{"compound": "Ga2AlAs3", "space_group": "I-4m2", "method": "GGA-PBE", "lattice parameter a [Å]": 4.072, "c-axis length [Å]": 17.26}
{"compound": "ordered Sn0.5Ge0.5Sb2Te4", "space_group": "C2/m", "method": "GLLB-SC", "mh* (harmonic average over directions) [mₑ]": 0.050}